Relaxed structures from a DFT study of the gas-phase ligand exchange Ta(CH3)3Cl2 + Ga(CH3)3 → Ta(CH3)4Cl + Ga(CH3)2Cl

They can include metastable forms and fragments. Learned potentials proposed many of the starting structures.

The reactants' complex (6 C, 2 Cl, 1 Ga, 18 H and 1 Ta atoms, singlet), relaxed in ωB97X-D3(BJ):
28
pbc="F F F"
Ta -1.212 1.172 -0.871
C 0.608 1.246 -1.995
H 0.72 2.321 -2.241
H 0.555 0.688 -2.942
H 1.495 0.924 -1.431
C -1.99 3.053 -0.227
H -2.691 3.496 -0.949
H -2.509 2.91 0.737
H -1.154 3.753 -0.056
C -2.301 -0.551 -0.231
H -3.296 -0.156 0.052
H -2.443 -1.282 -1.041
H -1.862 -1.056 0.641
Cl -2.438 1.232 -2.824
Cl 0.032 1.159 1.14
Ga 1.308 -1.245 0.955
C 0.542 -1.866 2.667
H 0.831 -1.218 3.508
H 0.902 -2.885 2.892
H -0.558 -1.913 2.631
C 0.586 -2.037 -0.722
H -0.287 -2.68 -0.54
H 0.323 -1.321 -1.517
H 1.384 -2.668 -1.152
C 3.087 -0.388 0.887
H 3.871 -1.165 0.891
H 3.236 0.215 -0.023
H 3.26 0.26 1.76

The reactants' complex (6 C, 2 Cl, 1 Ga, 18 H and 1 Ta atoms, singlet), relaxed in ωB97X-D3(BJ):
28
pbc="F F F"
Ta -0.783 -0.47 0.152
C -2.615 -1.582 0.52
H -2.914 -2.184 -0.351
H -2.476 -2.25 1.383
H -3.429 -0.882 0.763
C -2.082 0.34 -1.376
H -3.015 0.725 -0.934
H -1.607 1.133 -1.969
H -2.344 -0.485 -2.06
C -0.107 -2.508 -0.11
H -0.646 -2.926 -0.977
H -0.353 -3.121 0.772
H 0.97 -2.583 -0.314
Cl -1.154 0.262 2.344
Cl 0.803 -0.274 -1.88
Ga 1.567 1.048 -0.088
C 3.227 1.977 -0.523
H 4.024 1.259 -0.766
H 3.565 2.589 0.327
H 3.087 2.643 -1.388
C -0.085 2.199 0.093
H -0.047 2.812 -0.821
H -1.146 1.973 0.256
H 0.198 2.817 0.961
C 1.723 -0.443 1.271
H 1.022 -1.185 1.673
H 2.039 0.136 2.155
H 2.578 -1.02 0.886
